| Compound | Symmetry | Case | Functional | Remark | Surface energy [J/m²] |
|---|---|---|---|---|---|
| (11-20)-oriented Ni₂HfAs₂ surface | P-3m1 | 3.9 Å thick | MS1 | doubtful: it includes the strain energy of another functional's geometry | 1.16 |
| (11-20)-oriented Zn₄SSe₃ surface | P3m1 | 3.9 Å thick | HSE | - | 0.26 |
| (110)-oriented CuRu₂Sc₃ surface | P4/mmm | 9.1 Å thick | r2SCAN-L | doubtful: it includes the strain energy of another functional's geometry | 1.75 |
| Hf2VN3 | P-3m1 | (10-10) surface, 8.1 Å film | HSE12+SOC | doubtful: it includes the strain energy of another functional's geometry | 2.31 |
| Ru4Rh3 | P63/m | (0001) surface, 6.4 Å film | r²SCAN | - | 2.63 |
| (11-20)-oriented ZnAuMgBa surface | R3m | 9.4 Å thick | GGA-PBEsol | - | 0.72 |
| (10-10)-oriented AlSiO₃ surface | P-31m | 4.1 Å thick | r²SCAN | - | 1.59 |
| (100)-oriented iridium(IV) fluoride surface | Fdd2 | 9.4 Å thick | r²SCAN | - | 0.65 |
| (110)-oriented GdMg₃ surface | Fm-3m | 5.1 Å thick | GGA-PBEsol | not the ground state | 0.87 |
| (100)-oriented arsenopyrite-type rhodium diphosphide surface | - | 5.3 Å thick | r²SCAN | - | 1.24 |
| (010)-oriented IrSiTe surface | P2₁/c | 9.4 Å thick | PET-OMat-S (machine-learned potential) | - | 1.27 |
| (100)-oriented NiRb₂Cl₅ surface | I4mm | 17.6 Å thick | GGA-PBEsol | - | 0.14 |
| (010)-oriented BiMnCa₂O₆ surface | C2/m | 5.6 Å thick | r²SCAN | not the ground state | 0.69 |
| Mg2Pd3Sn3 | P63/mcm | (10-11) surface, 10.9 Å film | BEEF-vdW | doubtful: it includes the strain energy of another functional's geometry | 0.69 |
| CsC | Pnma | (010) surface, 9.8 Å film | LDA | doubtful: it includes the strain energy of another functional's geometry | 0.30 |
| (100)-oriented AgCeSi₂ surface | Cmcm | 8.3 Å thick | GGA-PBEsol | - | 1.63 |